{"formula": "3C-SiC", "sg": "F-43m, #216", "case": "vacancy–vacancy complex (V_C–V_Si), 3C polytype, charge +1, spin 3/2, about C3v symmetry, nucleus: Si with 4 C at 1.88 to 1.89 Å, 4.61 Å from the atom with the most spin, mean of 3 alike", "xc": "DD-PBE0 on HSE06 geometries", "remark": "a state with opposed spins is lower; not HSE06's ground state; the isotropic part lacks core polarization", "²⁹Si isotropic hf coupling (A_xx + A_yy + A_zz)/3 [MHz]": -2.32, "anisotropic HF interaction constant b for ²⁹Si (defined by A∥ = a + 2b) [MHz]": -0.45}
{"formula": "diamond cubic Si", "sg": "Fd-3m", "case": "Ga on Si's site next to interstitial Fe, charge +1, spin 2, about Cs symmetry, nucleus: Si with 4 Si at 2.36 to 2.40 Å and 1 Fe at 2.89 Å, 2.89 Å from the atom with the most spin, mean of 2 alike", "xc": "PBEsol on HSE06 geometries", "remark": "the isotropic part lacks core polarization", "²⁹Si isotropic hf coupling (A_xx + A_yy + A_zz)/3 [MHz]": -5.32, "anisotropic HF interaction constant b for ²⁹Si (defined by A∥ = a + 2b) [MHz]": -0.52}